Calculated properties

Ti₂NbC₂(101) slab (space group C2/c), outermost layer Ti₂NbC₂, subsurface Ti₂NbC₂; r²SCAN; displacement of surface carbon atoms away from the middle of the slab -0.03 angstrom; displacement of surface titanium atoms away from the middle of the slab -0.25 angstrom; displacement of surface niobium atoms away from the middle of the slab 0.02 angstrom
Zn₂P₂S₆(001) slab (space group C2/m), outermost layer 3 S, subsurface P; r2SCAN+rVV10; displacement of surface sulfur atoms away from the middle of the slab 0.01 angstrom
Ni₂Mn₃O₈(100) slab (space group C2/m), outermost layer Ni, subsurface 4 O; r2SCAN+U; displacement of surface nickel atoms away from the middle of the slab -0.41 angstrom
AgCu2TaSe4 (space group P-42m), (100) surface, ending in half a plane of Cu over 2 Se; r2SCAN+rVV10; displacement of surface copper atoms away from the middle of the slab -0.30 angstrom
Ca3BN3 (space group P4/mmm), (210) surface, ending in half a plane of Ca2N over CaBN2; r²SCAN; displacement of surface calcium atoms away from the middle of the slab 0.03 angstrom; displacement of surface nitrogen atoms away from the middle of the slab -0.13 angstrom
BaAg₂(101̄1) slab (space group P6/mmm), outermost layer Ag, subsurface Ba; r²SCAN; displacement of surface silver atoms away from the middle of the slab -0.21 angstrom
Sr3Ag2 (space group R-3), (10-11) surface, ending in Ag over Sr and Sr; r²SCAN; displacement of surface silver atoms away from the middle of the slab -0.24 angstrom
Ba₂CuF₆(110) slab (space group Cmce), outermost layer F, subsurface Ba; r²SCAN; displacement of surface fluorine atoms away from the middle of the slab -0.32 angstrom